Computed values

Within PBEsol+DMFT, MgRuCo2C [No. 123] ((001) plane strained biaxially by -1.5%) is found to have a largest lasting moment of a d shell in the paramagnet of 0.489 μB, a largest instantaneous moment of a d shell of 1.474 μB and a mass enhancement of the quasiparticles of 1.855.